Simulation summary

r²SCAN predicts that the 1/2⟨110⟩{001} edge dislocation in boron arsenide (#216) (Burgers vector 1/2⟨110⟩, line along ⟨110⟩, glide plane (001), core structure: 5/7 ring, dipole array with cores 16 Å apart) (remark: not checked against measurements; the crystal between the cell's cores is strongly sheared) has an average dislocation energy per unit length for the arsenic and boron cores, core and elastic terms included of 1.731 eV/Å, a prelogarithmic factor Kb²/4π of 0.940 eV/Å and an excess volume per unit length, mean of the As and B cores of 3.7 Å³/Å.

PBEsol predicts that the 1/2⟨110⟩ pure edge dislocation in rhodium (#225) (1/2⟨110⟩(111) slip system, dislocation line along ⟨112⟩, dipole array with a core–core distance of 24 Å) (remark: not checked against measurements) has a dislocation energy per unit length, including core and elastic contributions of 1.591 eV/Å, a prelogarithmic factor Kb²/4π of 0.822 eV/Å and a volume change per unit length of dislocation of 3.3 Å³/Å.

r²SCAN gives the perfect 60° dislocation in ZnTe (F-43m) (Burgers vector 1/2⟨110⟩, line along ⟨110⟩, glide plane (111), core structure: glide set, with a 5/7 ring and a single period, dipole array with cores 21 Å apart) (remark: not checked against measurements; the cell has little or no gap, so it may not be converged) an average dislocation energy per unit length for the tellurium and zinc cores, core and elastic terms included of 0.770 eV/Å.

RPBE on PBEsol geometries predicts that the 1/2⟨111⟩ screw dislocation in W (Im-3m) (Burgers vector 1/2⟨111⟩, line along ⟨111⟩, dipole array with cores 24 Å apart) (remark: not checked against measurements) has a dislocation energy per unit length, including core and elastic contributions of 1.436 eV/Å.

dielectric-dependent r2SCAN hybrid on r2SCAN geometries predicts that the 1/2⟨110⟩{001} edge dislocation in gallium antimonide (#216) (Burgers vector 1/2⟨110⟩, line along ⟨110⟩, glide plane (001), core structure: 5/7 ring, dipole array with cores 22 Å apart) (remark: not checked against measurements; the cell has little or no gap, so it may not be converged; an electronic state is unsure; the crystal between the cell's cores is strongly sheared) has an average dislocation energy per unit length for the gallium and antimony cores, core and elastic terms included of 0.861 eV/Å.

LAK on r2SCAN geometries gives the 90° Shockley partial in InAs (F-43m) (Burgers vector 1/6⟨112⟩, line along ⟨110⟩, glide plane (111), core structure: glide set, with the single-period reconstruction, dipole array with cores 21 Å apart) (remark: not checked against measurements; a filled level lies in the conduction band, which a lone core would probably empty) a total energy per unit length of dislocation line, E_core + Eel + ESF, As/In core average of 0.492 eV/Å.

dielectric-dependent r2SCAN hybrid on r2SCAN geometries predicts that the 90° 1/3⟨1-100⟩ partial dislocation on the basal plane in silicon carbide (#186) (4H polytype, Burgers vector 1/3⟨1-100⟩, line along ⟨11-20⟩, glide plane (0001), core structure: glide set, with the single-period reconstruction, dipole array with cores 19 Å apart) (remark: not checked against measurements) has a total energy per unit length of dislocation line, E_core + Eel + ESF, C/Si core average of 1.505 eV/Å.

dielectric-dependent r2SCAN hybrid on r2SCAN geometries gives the perfect 60° dislocation in CdTe (F-43m) (Burgers vector 1/2⟨110⟩, line along ⟨110⟩, glide plane (111), core structure: glide set, with a 5/7 ring and a single period, dipole array with cores 22 Å apart) (remark: not checked against measurements) an average dislocation energy per unit length for the cadmium and tellurium cores, core and elastic terms included of 0.601 eV/Å.

RPBE on PBEsol geometries gives the 1/2⟨110⟩ edge dislocation in Cu (Fm-3m) (Burgers vector 1/2⟨110⟩, line along ⟨112⟩, glide plane (111), dipole array with cores 22 Å apart) (remark: not checked against measurements) a dislocation energy per unit length, including core and elastic contributions of 0.484 eV/Å.

HSE06 on r2SCAN geometries predicts that the 30° Shockley partial in BP (F-43m) (Burgers vector 1/6⟨112⟩, line along ⟨110⟩, glide plane (111), core structure: shuffle set, without the glide set's core column, dipole array with cores 15 Å apart) (remark: not checked against measurements) has a total energy per unit length of dislocation line, E_core + Eel + ESF, B/P core average of 1.577 eV/Å.

dielectric-dependent r2SCAN hybrid on r2SCAN geometries gives the 30° Shockley partial in ZnS (F-43m) (Burgers vector 1/6⟨112⟩, line along ⟨110⟩, glide plane (111), core structure: glide set, unreconstructed, dipole array with cores 18 Å apart) (remark: not checked against measurements) a total energy per unit length of dislocation line, E_core + Eel + ESF, S/Zn core average of 0.352 eV/Å.

r2SCAN on PBEsol geometries predicts that the 1/2⟨110⟩{001} edge dislocation in aluminum (#225) (Burgers vector 1/2⟨110⟩, line along ⟨110⟩, glide plane (001), core structure: spread on (001), dipole array with cores 42 Å apart) (remark: not checked against measurements) has a dislocation energy per unit length, including core and elastic contributions of 0.935 eV/Å.